Calculated properties

DFT (PBEsol) gives the (110) surface of Mg2SeTe in P4/mmm (14.3 Å film) an electron affinity (EA) of 4.11 eV.
r2SCAN+D3(BJ) gives a two-dimensional (2D) nanosheet of ThNAt in P4/nmm, #129 (N = 3 layers) an electron affinity (EA) of 2.83 eV.
r2SCAN meta-GGA predicts that the (11-20) CsRhSe2 surface in R3m, #160 (7.8-Å-thick slab) has an electron affinity (EA) of 2.55 eV.
N12 predicts that the (100) ordered Mg0.4Cd0.2Zn0.4S surface in I-4m2, #119 (5.9-Å-thick slab) has an electron affinity (EA) of 3.27 eV.
HSE12 gives the (010) CuIrS2 surface in P21/m, #11 (12.5-Å-thick slab) an electron affinity (EA) of 4.49 eV.
r2SCAN meta-GGA gives the (11-20) SrHOI surface in P63mc, #186 (10.5-Å-thick slab) an electron affinity (EA) of 1.59 eV.
HSE12 predicts that the (11-20) ordered Cd0.25Hg0.75Se0.5Te0.5 surface in R3m, #160 (4.5-Å-thick slab) has an electron affinity (EA) of 3.53 eV.
rVV10 gives a two-dimensional (2D) nanosheet of RhTeCl in C2/m, #12 (N = 3 layers) an electron affinity (EA) of 4.64 eV.